{"compound": "Rb3YAs2(100)", "space_group": "Ibam", "method": "r2SCAN+rVV10", "ionization energy [eV]": 1.92}
{"compound": "Na3TaI2F6", "space_group": "P-3", "system": "(01-12) surface", "method": "r2SCAN+rVV10", "ionization energy [eV]": 6.62}
{"compound": "hexagonal GaTe", "space_group": "P63/mmc", "system": "(0001) surface", "lab value": "GaTe (C2/m): ionisation energy 4.95 eV", "method": "r2SCAN+rVV10", "ionization energy [eV]": 5.15}
{"compound": "caesium silver indium chloride double perovskite(111)", "method": "r2SCAN+rVV10", "ionization energy [eV]": 6.08}
{"compound": "BaIn2GeTe6(100)", "space_group": "I422", "method": "r2SCAN+rVV10", "ionization energy [eV]": 5.29}
{"compound": "CaYCuBr6(001)", "space_group": "C2", "method": "r2SCAN+rVV10", "ionization energy [eV]": 5.94}
{"compound": "GeI2", "space_group": "R-3", "system": "(10-11) surface", "method": "r2SCAN+D4", "ionization energy [eV]": 5.38}
{"compound": "layered LiCoO2", "space_group": "R-3m", "system": "(0001) surface, no spin", "method": "r²SCAN", "ionization energy [eV]": 2.37}
{"compound": "PbCd2Br6", "space_group": "R-3m", "system": "(0001) surface", "method": "r2SCAN+rVV10", "ionization energy [eV]": 6.98}
{"compound": "CaBe2P2(01-11)", "space_group": "P-3m1", "method": "r²SCAN", "ionization energy [eV]": 3.89}
{"compound": "lanthanum(III) hydride (LaH3)", "space_group": "Fm-3m", "system": "(111)-oriented surface", "method": "r2SCAN+rVV10", "ionization energy [eV]": 3.43}
{"compound": "SrSeCl(20-1)", "space_group": "C2/m", "method": "vdW-DF-cx", "ionization energy [eV]": 4.73}